Simulation summary

Ag2Br6Ir (#148) by HSE06+D3(BJ) → volume per atom 24.9 Å^3/atom